{"formula": "monoclinic Rb2CeScS4", "sg": "No. 10", "xc": "r²SCAN+rVV10", "E_hull [meV/atom]": 34, "cohesive energy (E_coh) [eV atom⁻¹]": 4.86, "mass density [g/cm3]": 3.75}
{"formula": "monoclinic KLiBeH4", "sg": "No. 11", "xc": "r²SCAN shifted to the HSE06 gap", "n (λ = 589 nm, E at 26° to c)": 1.69, "RI at 589 nm (vibration direction 40° from a)": 1.70, "RI at 589 nm (along b)": 1.72}
{"formula": "orthorhombic MnCoB2", "sg": "No. 31", "xc": "r²SCAN", "remark": "metallic, and in good metals electrons carry most of the heat", "Pugh's ductility index (B/G)": 1.61, "P-wave velocity VP [km s⁻¹]": 8.22, "sound velocity vT (shear mode) [km s⁻¹]": 4.79, "mean sound velocity vm [km s⁻¹]": 5.32, "ΘD [K]": 791, "lower limit of lattice thermal conductivity [W/m-K]": 2.5}
{"formula": "tetragonal ZrCuZn5", "sg": "No. 123", "xc": "r²SCAN", "remark": "metallic, and in good metals electrons carry most of the heat", "Pugh's ductility index (B/G)": 1.87, "P-wave velocity VP [km s⁻¹]": 4.96, "sound velocity vT (shear mode) [km s⁻¹]": 2.77, "mean sound velocity vm [km s⁻¹]": 3.09, "ΘD [K]": 366, "lower limit of lattice thermal conductivity [W/m-K]": 0.93}
{"formula": "tetragonal NiIr4ZnGa2", "sg": "No. 123", "xc": "r²SCAN", "bulk modulus B [GPa]": 253}
{"formula": "monoclinic Sc6AuAs2Se3", "sg": "No. 12", "xc": "r²SCAN", "remark": "metallic, and in good metals electrons carry most of the heat", "Pugh's ductility index (B/G)": 1.97, "P-wave velocity VP [km s⁻¹]": 5.03, "sound velocity vT (shear mode) [km s⁻¹]": 2.77, "mean sound velocity vm [km s⁻¹]": 3.09, "ΘD [K]": 334, "lower limit of lattice thermal conductivity [W/m-K]": 0.78}
{"formula": "trigonal Sr3CaTc2N6", "sg": "No. 164", "xc": "r²SCAN", "heat of formation [eV atom⁻¹]": -0.83}
{"formula": "Ag6GaAl5", "sg": "C2/m", "xc": "r²SCAN", "EFG tensor eigenvalue Vzz for Ga [×10²¹ V/m²]": 2.28, "Ga-site field-gradient asymmetry parameter": 0.87, "magnitude of CQ(Ga) [MHz]": 9.44, "highest ν_NQR(Ga) [MHz]": 5.28}
{"formula": "orthorhombic Mg9Ag11In4", "sg": "No. 65", "xc": "r²SCAN", "EFG tensor eigenvalue Vzz for In [×10²¹ V/m²]": 6.75, "In-site field-gradient asymmetry parameter": 0.94, "magnitude of CQ(In) [MHz]": 126, "highest ν_NQR(In) [MHz]": 19.4}
{"formula": "tetragonal La2Pd4AuSn3", "sg": "No. 115", "xc": "r²SCAN", "mass density [g/cm3]": 9.32}
{"formula": "orthorhombic Sr3Rh", "sg": "No. 63", "xc": "r²SCAN+rVV10", "Rh 4d electron count per atom (filled states)": 9.1, "centroid of the occupied Rh 4d PDOS (EF = 0) [eV]": -1.57}
{"formula": "trigonal Lu2CH2", "sg": "No. 164", "xc": "r²SCAN", "Lu 5d contribution to N(EF) in states per eV per Lu atom": 0.16, "Lu 4f contribution to N(EF) in states per eV per Lu atom": 0.002, "C 2p contribution to N(EF) in states per eV per C atom": 0.037, "H 1s contribution to N(EF) in states per eV per H atom": 0.013}
{"formula": "orthorhombic V6MnRu5", "sg": "No. 71", "xc": "r²SCAN", "Bader volume averaged over V sites [Å^3]": 9.6, "Bader volume averaged over Mn sites [Å^3]": 13.2, "Bader volume averaged over Ru sites [Å^3]": 17.8}
{"formula": "tetragonal Ra4NpN5", "sg": "No. 79", "xc": "r²SCAN", "conduction-band effective mass [m_e]": 4.90}
{"formula": "orthorhombic CsZnNpS3", "sg": "No. 63", "xc": "r²SCAN+rVV10", "magnetisation μ0M [T]": 0.28}
{"formula": "hexagonal ScAuIn", "sg": "No. 194", "xc": "r²SCAN", "mean atomic volume [Å^3/atom]": 20.2}
{"formula": "Sc2Te", "sg": "Immm", "xc": "r²SCAN", "electronic DOS at the Fermi energy [per eV per atom]": 0.56}
{"formula": "monoclinic Ag2Co2US6", "sg": "No. 12", "xc": "r²SCAN", "N(EF) with SOC [per eV per atom]": 0.17}
{"formula": "monoclinic Ca2CrTiO6", "sg": "No. 14", "xc": "r²SCAN+U shifted to the HSE06 gap", "long-wavelength refractive index": 2.37, "ε∞": 5.63, "index of refraction n for 589 nm light": 2.69, "static electronic birefringence": 0.157, "birefringence at 589 nm": 0.320, "E_onset (direct absorption, α = 1/μm) [eV]": 2.37}
{"formula": "C2H10AlB5N2O10", "sg": "Pc", "xc": "r²SCAN+rVV10 shifted to the HSE06 gap", "E_onset (direct absorption, α = 1/μm) [eV]": 7.82, "computed absorption onset energy minus bandgap [eV]": 0.62, "E_onset (direct absorption, α = 10/μm) [eV]": 8.98, "direct contribution to the absorption coefficient at 589 nm [per μm]": 0.00, "ideal PCE at 0.5 μm absorber thickness (direct transitions only) [%]": 0.0}
{"formula": "cubic CoRuP", "sg": "No. 216", "xc": "r²SCAN", "Bader volume averaged over Co sites [Å^3]": 10.6, "Bader volume averaged over Ru sites [Å^3]": 15.1, "Bader volume averaged over P sites [Å^3]": 12.3}
{"formula": "beta-quartz silica", "xc": "r²SCAN", "bulk modulus B [GPa]": 145, "measured": "bulk modulus = 54 GPa (high quartz, high-temperature phase)"}
{"formula": "monoclinic Y2Co2Zn3", "sg": "No. 12", "xc": "r²SCAN", "heat of formation [eV atom⁻¹]": -0.21}
{"formula": "tetragonal Pt4Cu3Ge", "sg": "No. 139", "xc": "r²SCAN", "ρ × λ (worst axis) [×10⁻¹⁶ Ω m²]": 11.9}